First-principles data

We ran HSE06 hybrid DFT on an interstitial H atom close to the interface between SiO2 and Si(001) (model no. 3) (8.3 Å into the Si from interface 1, bonded to 2 Si at charge +1, bonded to 1 Si at charge -1) (remark: one site in one model; this method missed its lab check) and found that its isotropic Si-29 hyperfine coupling of the atom with the most spin (charge state 0) is -132.7 MHz.